{"formula": "C2H6CsNO4S2", "sg": "No. 14", "xc": "r²SCAN+rVV10", "distance to the next valence band [eV]": 0.00}
{"formula": "GaBiBa2O6", "sg": "No. 166", "xc": "DFT-r2SCAN", "distance to the next valence band [eV]": 0.02}
{"formula": "PdS2O7", "sg": "No. 14", "xc": "DFT-r2SCAN", "distance to the next valence band [eV]": 0.00}
{"formula": "C6H4O2NCl", "sg": "No. 2", "xc": "r²SCAN+rVV10", "distance to the next valence band [eV]": 0.01}
{"formula": "Cs2AgI3", "sg": "Pnma", "xc": "r²SCAN+rVV10", "distance to the next valence band [eV]": 0.00}
{"formula": "NdRbSeS", "sg": "No. 160", "xc": "r²SCAN+rVV10", "distance to the next valence band [eV]": 0.00}
{"formula": "Au3BaCsH6", "sg": "No. 146", "xc": "DFT-r2SCAN", "distance to the next valence band [eV]": 0.00}
{"formula": "ZnSe", "sg": "No. 160", "xc": "DFT-r2SCAN", "distance to the next valence band [eV]": 0.00}
{"formula": "Na2AgAsSe4", "sg": "I-4", "xc": "r²SCAN+rVV10", "distance to the next valence band [eV]": 0.46}
{"formula": "ZrMgBa2Se5", "sg": "No. 36", "xc": "r²SCAN+rVV10", "distance to the next valence band [eV]": 0.03}
{"formula": "Al5CuTe8", "sg": "No. 5", "xc": "r²SCAN+rVV10", "distance to the next valence band [eV]": 0.03}
{"formula": "CdCs6Br8", "sg": "No. 225", "xc": "r²SCAN+rVV10", "distance to the next valence band [eV]": 0.00}
{"formula": "LaInS3", "sg": "Pnma", "xc": "DFT-r2SCAN", "distance to the next valence band [eV]": 0.00}
{"formula": "RhTlK2Cl8", "sg": "No. 10", "xc": "r²SCAN+rVV10", "distance to the next valence band [eV]": 0.01}
{"formula": "Sn2InLiCl6", "sg": "No. 146", "xc": "r²SCAN+rVV10", "distance to the next valence band [eV]": 0.68}
{"formula": "InGaSeS", "sg": "P-3m1", "xc": "r²SCAN+rVV10", "distance to the next valence band [eV]": 1.06}
{"formula": "Ba2PdO6H6", "sg": "No. 14", "xc": "DFT-r2SCAN", "distance to the next valence band [eV]": 0.00}
{"formula": "ZrCaO3", "sg": "No. 127", "xc": "DFT-r2SCAN", "distance to the next valence band [eV]": 0.00}
{"formula": "BaC2O4", "sg": "No. 2", "xc": "DFT-r2SCAN", "distance to the next valence band [eV]": 0.11}
{"formula": "KPd2P3O12", "sg": "No. 148", "xc": "DFT-r2SCAN", "distance to the next valence band [eV]": 0.00}
{"formula": "C10H14Br2Ru", "sg": "P-1", "xc": "r²SCAN+rVV10", "distance to the next valence band [eV]": 0.00}
{"formula": "AuBiSeS", "sg": "No. 160", "xc": "r²SCAN+rVV10", "distance to the next valence band [eV]": 0.83}
{"formula": "Y4O4S3", "sg": "Amm2", "xc": "DFT-r2SCAN", "distance to the next valence band [eV]": 0.50}
{"formula": "CsSiTe3", "sg": "No. 9", "xc": "r²SCAN+rVV10", "distance to the next valence band [eV]": 0.00}